formula  space group  functional  sizes of spin moments (with spin-orbit coupling, Y) [μB]  sizes of spin moments (with spin-orbit coupling, Co) [μB]
Y2CoSb  P21/m  r2SCAN  0.17  1.60